First-principles data

| Compound | Symmetry | experiment | Functional | Remark | net magnetic moment μ [μB/atom] |
|---|---|---|---|---|---|
| Ga3InS6 | C2/m | - | r2SCAN+rVV10 | - | 0.00 |
| Al5Mo3Ti2 | R-3m | - | r2SCAN meta-GGA | - | 0.30 |
| AcInSe2 | I41/amd | - | optB86b-vdW | - | 0.00 |
| FeSbSn2 | I41/acd | - | r2SCAN meta-GGA | - | 0.00 |
| CuF8Ni | C2/c | - | r2SCAN meta-GGA | - | 0.00 |
| Mg3O5Ti | Cmcm | - | r2SCAN meta-GGA | - | 0.00 |
| CrMoO3 | R-3 | - | HSE06 hybrid DFT | - | 0.00 |
| GaMn5N2 | Cmcm | - | r2SCAN meta-GGA | - | 0.81 |
| Nb2O5Ti | P-1 | - | r2SCAN+U | - | 0.00 |
| ThFe2GaC | Cmcm | - | r2SCAN meta-GGA | - | 0.00 |
| CaNi5H7 | P63mc | - | r2SCAN meta-GGA | the magnetic order is undecided | 0.01 |
| ZnNi2ZrO5 | P3 | - | r2SCAN+U | - | 0.00 |
| O6TiY3 | Cmc21 | - | r2SCAN+U | - | 0.00 |
| Co3H5Ti2V | P4/nmm | - | r2SCAN meta-GGA | the magnetic order is undecided | 0.50 |
| L21 AlCo2Fe | - | saturation moment per atom = 1.38 μB | r2SCAN meta-GGA | - | 1.25 |
| FePb2Sb | C2/m | - | r2SCAN+rVV10 | the magnetic order is undecided | 0.62 |